compound; space group; method; mean electron mass [electron masses]
Be4CdTe5; P3m1; GLLB-SC; 0.64